First-principles data

Formula & Symmetry & System & experiment & Theory & Remark & Formation energy [eV/atom] \\
\hline
MoNi$_{3}$ & P6$_{3}$/mmc & - & - & SevenNet-0 (machine-learned potential) & - & -0.14 \\
CaIr$_{2}$SiGe & I4mm & - & - & WC & - & -0.81 \\
zinc-blende SiGe & F-43m & - & - & r2SCAN meta-GGA & - & 0.02 \\
NiAs-type aluminum arsenide & - & - & AlAs (zincblende, F-43m): formation enthalpy -116.3 kJ/mol, or -0.6027 eV/atom (300 K) & DFT (PBEsol) & - & -0.26 \\
BaFeSO & P21/m & - & - & HSE06 hybrid DFT & - & -1.93 \\
Zr$_{2}$Sn & I4/mcm & - & - & MACE-MPA-0 (machine-learned potential) & - & -0.41 \\
Y$_{3}$InO & Pm$\bar{3}$m & - & - & BEEF-vdW & - & -1.44 \\
TiPdNiGa & F-43m & - & - & RPA@PBEsol & doubtful: it includes the strain energy of another functional's geometry & -0.60 \\
BeCdZn$_{2}$Te$_{4}$ & R3m & - & - & DFT (PBEsol) & - & -0.34 \\
MgAgCu$_{2}$ & I$\bar{4}$m2 & - & - & rSCAN & - & -0.03 \\
SrAuSF & P4/nmm & - & - & HSE06 hybrid DFT & - & -1.99 \\
Ta3TiW2C3 & P3m1 & - & - & DFT (PBEsol) & - & -0.48 \\
Sr$_{2}$CuO$_{4}$ & I4/mmm & - & - & SevenNet-0 (machine-learned potential) & - & -1.83 \\
NaCu$_{3}$S$_{2}$ & P$\bar{3}$m1 & - & - & PET-OMAD-S (machine-learned potential) & - & -0.38 \\
HfNbSi$_{2}$CGe$_{3}$ & Cm & - & - & r2SCAN+SOC & - & 0.12 \\
MgHf$_{3}$N & Pm$\bar{3}$m & - & - & DFT (PBEsol) & - & -0.75 \\
NaCaCdInBr6 & R3 & - & - & HSE06 hybrid DFT & - & -1.47 \\
NaAgGa$_{2}$O$_{4}$ & R$\bar{3}$m & 1 + 1 superlattice & - & DFT (PBEsol) & - & -1.47 \\
PtGaAl2 & Cmcm & - & - & r2SCAN meta-GGA & - & -0.58 \\
Mg$_{2}$CdZnO$_{4}$ & I$\bar{4}$2m & - & - & MACE-MPA-0+D3(BJ) (machine-learned potential) & - & -2.09 \\
Mg$_{2}$NiAu & Fm$\bar{3}$m & - & - & vdW-DF-C09 & - & -0.33 \\
InGaS$_{2}$Te & Cc & - & - & PET-OMat-S (machine-learned potential) & - & -0.49 \\
Sc$_{4}$PSb$_{3}$ & Cmmm & - & - & HSE06 hybrid DFT & doubtful: it includes the strain energy of another functional's geometry & -1.22 \\
SrMg$_{2}$As$_{2}$O$_{8}$ & R$\bar{3}$ & - & - & PBEsol+D3(BJ) & - & -2.15 \\
AlSiP & R3m & - & - & SevenNet-0 (machine-learned potential) & - & -0.37 \\
Ba$_{2}$PdPtGe$_{6}$ & Amm2 & - & - & MACE-MPA-0 (machine-learned potential) & - & -0.60 \\
C15 LaCo$_{2}$ & - & - & - & HSE06 hybrid DFT & - & 0.06 \\
AgScIrPt & F$\bar{4}$3m & - & - & DFT-LDA & - & -0.41 \\
Hf$_{2}$SnS$_{6}$ & P$\bar{3}$m1 & - & - & mBEEF & doubtful: it includes the strain energy of another functional's geometry & -1.28 \\
nickel disilicide & P4/mmm & - & NiSi2 (Fm-3m): formation enthalpy -94.2 kJ/mol (298 K) & RPA@PBEsol & doubtful: it includes the strain energy of another functional's geometry & -0.08 \\
PbMg$_{4}$Se$_{5}$ & Imm2 & - & - & PBEsol+D3(BJ) & doubtful: it includes the strain energy of another functional's geometry & -0.95 \\
Mo$_{2}$Ru$_{3}$RhSi$_{2}$ & I4mm & - & - & r2SCAN meta-GGA & - & -0.43 \\